an O vacancy with 2 La in place of 2 Hf beside it near the interface of amorphous HfO2 on amorphous In2O3 (5.4 Å into the amorphous HfO2 from interface 1) was studied in DFT-HSE06 (remark: one site in one model; shallow levels aren't counted), where its stable charge with the Fermi level at the VBM of amorphous In2O3 equals 2 e and its stable charge with the Fermi level at the CBM of amorphous In2O3 equals 0.00 e.